Computed values

With PBEsol, we obtain for a neutral O interstitial in rhombohedral KNbO3 (R3m) (35-atom cell, from the pure elements) an E_f of 1.40 eV.